First-principles data

r2SCAN shifted to the HSE06 gap predicts that PuCaRb₂O₆ (space group Fm3̄m) has a direct absorption at 589 nm of 0.00 per μm and an efficiency of an ideal solar cell 0.5 μm thick by direct absorption of 4.0 %. r2SCAN shifted to the HSE06 gap gives Tb₂Pb₂O₇ (space group Fd3̄m) a direct absorption at 589 nm of 0.00 per μm and an efficiency of an ideal solar cell 0.5 μm thick by direct absorption of 3.5 %. r2SCAN shifted to the HSE06 gap+SOC gives HgBaKAs (space group F4̄3m) a direct absorption at 589 nm of 66 per μm and an efficiency of an ideal solar cell 0.5 μm thick by direct absorption of 25.7 %. r2SCAN shifted to the HSE06 gap+SOC predicts that Tl3NbSe4 (space group I-43m) has a direct absorption at 589 nm of 0.00 per μm and an efficiency of an ideal solar cell 0.5 μm thick by direct absorption of 11.2 %. r2SCAN shifted to the HSE06 gap predicts that PuCaK₂O₆ (space group Fm3̄m) has a direct absorption at 589 nm of 0.00 per μm and an efficiency of an ideal solar cell 0.5 μm thick by direct absorption of 2.0 %. r2SCAN shifted to the HSE06 gap+SOC predicts that TlFr₂AsCl₆ (space group Fm3̄m) has a direct absorption at 589 nm of 3.9 per μm and an efficiency of an ideal solar cell 0.5 μm thick by direct absorption of 27.4 %. r2SCAN shifted to the HSE06 gap gives Ca4SiP4 (space group P-43n) a direct absorption at 589 nm of 0.43 per μm and an efficiency of an ideal solar cell 0.5 μm thick by direct absorption of 17.6 %. r2SCAN shifted to the HSE06 gap gives RhSbS (space group P213) a direct absorption at 589 nm of 7.7 per μm and an efficiency of an ideal solar cell 0.5 μm thick by direct absorption of 20.8 %. r2SCAN+rVV10 shifted to the HSE06 gap gives rock-salt lead(II) selenide a direct absorption at 589 nm of 22 per μm and an efficiency of an ideal solar cell 0.5 μm thick by direct absorption of 20.9 %. r2SCAN+rVV10 shifted to the HSE06 gap gives TlLiCs₂Br₆ (space group Fm3̄m) a direct absorption at 589 nm of 3.9 per μm and an efficiency of an ideal solar cell 0.5 μm thick by direct absorption of 18.4 %. r2SCAN+rVV10 shifted to the HSE06 gap gives spinel MgTm₂Se₄ a direct absorption at 589 nm of 0.00 per μm and an efficiency of an ideal solar cell 0.5 μm thick by direct absorption of 3.8 %. r2SCAN+rVV10 shifted to the HSE06 gap gives Rb4CaU3S12 (space group Im-3m) a direct absorption at 589 nm of 34 per μm and an efficiency of an ideal solar cell 0.5 μm thick by direct absorption of 32.0 %. r2SCAN shifted to the HSE06 gap predicts that Ag7AsS6 (space group P213) has a direct absorption at 589 nm of 2.0 per μm and an efficiency of an ideal solar cell 0.5 μm thick by direct absorption of 29.0 %. r2SCAN shifted to the HSE06 gap predicts that B20 RuGe (space group P213) has a direct absorption at 589 nm of 48 per μm and an efficiency of an ideal solar cell 0.5 μm thick by direct absorption of 19.1 %. r2SCAN shifted to the HSE06 gap gives Cr₄MnZnS₈ (space group F4̄3m) a direct absorption at 589 nm of 0.58 per μm and an efficiency of an ideal solar cell 0.5 μm thick by direct absorption of 16.6 %. r2SCAN shifted to the HSE06 gap predicts that LiBa4Bi3O12 (space group Im-3m) has a direct absorption at 589 nm of 0.012 per μm and an efficiency of an ideal solar cell 0.5 μm thick by direct absorption of 13.3 %. r2SCAN shifted to the HSE06 gap gives LiNbFeSn (space group F-43m) a direct absorption at 589 nm of 93 per μm and an efficiency of an ideal solar cell 0.5 μm thick by direct absorption of 16.2 %. r2SCAN shifted to the HSE06 gap gives BiNiTm (space group F4̄3m) a direct absorption at 589 nm of 44 per μm and an efficiency of an ideal solar cell 0.5 μm thick by direct absorption of 2.1 %. r2SCAN shifted to the HSE06 gap gives RhYTe (space group F4̄3m) a direct absorption at 589 nm of 22 per μm and an efficiency of an ideal solar cell 0.5 μm thick by direct absorption of 27.6 %. r2SCAN shifted to the HSE06 gap predicts that half-Heusler BiCoZr has a direct absorption at 589 nm of 0.00 per μm and an efficiency of an ideal solar cell 0.5 μm thick by direct absorption of 8.4 %. r2SCAN+rVV10 shifted to the HSE06 gap gives Hg3ZnS4 (space group P-43m) a direct absorption at 589 nm of 8.7 per μm and an efficiency of an ideal solar cell 0.5 μm thick by direct absorption of 31.2 %.